Simulation summary

compound & symmetry & functional & magnetic moment per atom [μB per atom] \\
\hline
Fe4C3O & R-3m & DFT (PBEsol) & 0.4 \\